compound  system  method  remark  result
w-CuBr with a 180° domain wall on (10-10)  zigzag-oriented inversion boundary, IDB* structure  RPA@r2SCAN on r2SCAN+rVV10 geometries  not checked against measurements; the functionals may have ended in unlike forms of the wall; a lower form on the path isn't counted; in a short cell, with convergence untested  domain wall energy 90 mJ/m²
180° (110) wall between ferroelectric domains of Pca21 orthorhombic Hf0.5Zr0.5O2  with the tetragonal pattern kept and the polar layers in register, cations ordered in planes that alternate along c  DFT (r2SCAN)  not checked against measurements  domain wall energy 321.3 mJ/m²; collective domain-wall motion barrier (one step, O crossing the cation plane) 609.5 mJ/m²; ΔP_wall, oxygen crossing the cation plane 137.3 μC/cm²
the 180° domain wall on (100) in polar orthorhombic (Pca21) Zr0.75Hf0.25O2  with the tetragonal pattern reversed and the polar layers in register, cations ordered with one Hf in each 12-atom cell  HSE06 on r2SCAN+rVV10 geometries  not checked against measurements; the functionals may have ended in unlike forms of the wall  domain wall energy 287.9 mJ/m²